Simulation summary

With DFT-PBEsol, we obtain for tetragonal Mn₂Fe₃Pt₂Ni₃ (space group P4mm) (remark: not the ground state) a mean density of states in a window of roughly ±0.4 eV centred on EF of 1.074 states/eV per atom, a spin polarisation of the electronic states near the Fermi level of -7.13 % and a highest spin moment of any atom of 2.731 μB.

Calculations on the point defect Lu(Hf) (4-fold site) in tetragonal Hf₃Si₂ (space group P4/mbm) (site fraction 1/24) with hybrid DFT (HSE06) yield a mean density of states in a window of roughly ±0.4 eV centred on EF of 0.516 states/eV per atom.

Calculations on triclinic NbSeSI₂ (space group P1̄) with mTASK yield a harmonic mean of the directional hole effective masses of 1.672 m_0.

Calculations on tetragonal Cd₅S₄Se (space group I4̄) with hybrid DFT (HSE06) yield an average volume per atom of 26 A^3/atom.

Calculations on the point defect Vac(Al)⁰ in rhombohedral Ag₄Al₃ (space group R3) (silver-rich, 28 atoms/cell) with PET-OMat-S (machine-learned potential) yield an energy of formation of 0.3 eV.

With vdW-DF3-opt1, we obtain for the (100) surface of tetragonal LaRhPdIn₂ (space group P4/nmm) (9.1-Å-thick slab) a workfunction of 4.0 eV.

With r2SCAN+rVV10, we obtain for the (100) surface of MnBiS2Br (space group C2/m) (12.5 Å film) (remark: not the ground state) a highest spin moment of any atom of 4.514 μB.

Calculations on the point defect P(Ge) (next to 2 Ge and 2 Si) in monoclinic Sn₃Ge₄Si₅ (space group Pm) (site fraction 1/8) with DFT (LDA) (remark: doubtful: it includes the strain energy of another functional's geometry) yield a substitution energy E_sub of 0.4 eV.

With MACE-MPA-0 (machine-learned potential), we obtain for a neutral Eu vacancy in EuRhSi3 (space group I4mm) (25-atom cell, from the pure elements) an energy of formation of 3.5 eV.

With HISS, we obtain for the point defect Mo(Pd) in CsCl-type PdAl (site fraction 1/16) a mean density of states in a window of roughly ±0.4 eV centred on EF of 0.277 states/eV per atom.

With PET-OMat-S (machine-learned potential), we obtain for the point defect Pb(P) in skutterudite iridium triphosphide (site fraction 1/24) a substitution energy E_sub of 3.1 eV.

Calculations on rhombohedral MgAg₃Ga₃ (space group R3̄) with BEEF-vdW yield a mean density of states in a window of roughly ±0.4 eV centred on EF of 0.243 states/eV per atom.

With DFT-PBEsol, we obtain for the (101̄1) surface of rhombohedral Pt₄Cu (space group R3̄m) (4.7-Å-thick slab) (remark: doubtful: the cells may differ in a second way, such as a distortion that only some of them made, so their differences needn't come from the stated change) a workfunction of 5.8 eV.

With DFT (r2SCAN), we obtain for orthorhombic BeHgS₂ (space group Pmn2₁) a harmonic mean of the directional hole effective masses of 0.965 m_0, a GH of 32.34 GPa, a Young's modulus (Voigt–Reuss–Hill average) of 84.28 GPa, a maximum phonon frequency at Γ (simulation cell) of 558.3 cm⁻¹, a νH of 0.303 and a longitudinal acoustic velocity (polycrystalline average) of 4.421 km/s.

With DFT-PBEsol, we obtain for La2Pd2Sn (space group P4/mbm) a mean density of states in a window of roughly ±0.2 eV centred on EF of 0.682 states/eV per atom, a GH of 32.20 GPa, a Young's modulus (Voigt–Reuss–Hill average) of 85.73 GPa, a C11 of 118.5 GPa, a C12 of 61.51 GPa and a C13 of 70.72 GPa.

Calculations on SnGe (space group P21) with DFT (LDA) (remark: doubtful: the gap is so narrow that the bands may be crossed or inverted) yield a calculated Eg (direct) of 0.156 eV.

With DFT-PBEsol, we obtain for tetragonal hafnium germanate (space group I4₁/amd) an electron effective mass m* of 0.45 m_0.

With PET-MAD-S 1.6 (machine-learned potential), we obtain for monoclinic HfWS₄ (space group P2₁) a compression modulus of 87 GPa.

Calculations on a film, in (311) orientation, of purple plague (around 13 angstroms thick, outermost aluminum swapped out for gallium) with HISS+SOC yield a calculated energy gap of 0.0 eV.

Calculations on the (110) surface of tetragonal Sc₄TiIr₅ (space group P4/mmm) (4.4-Å-thick slab) with PET-OMAD-S (machine-learned potential) yield a surface energy σ of 1.9 J/m².

With hybrid DFT (HSE06), we obtain for the (112̄0) surface of hexagonal IrCo (space group P6̄m2) (4.0-Å-thick slab) a mean density of states in a window of roughly ±0.2 eV centred on EF of 0.294 states/eV per atom, a spin polarisation of the electronic states near the Fermi level of 11.59 % and a highest spin moment of any atom of 2.380 μB.

With hybrid DFT (HSE06), we obtain for the (100) surface of tetragonal La₂Ni₄P₃ (space group I4̄m2) (5.9-Å-thick slab) a calculated energy gap of 0.0 eV.

With DFT-PBEsol, we obtain for the (100) surface of monoclinic YAgS₂ (space group P2/m) (6.5-Å-thick slab) an electron affinity (EA) of 3.2 eV.

With optB88-vdW, we obtain for hexagonal LaRh₆Sn₄ (space group P6̄m2) (remark: doubtful: it includes the strain energy of another functional's geometry) a heat of formation of -0.5 eV/atom.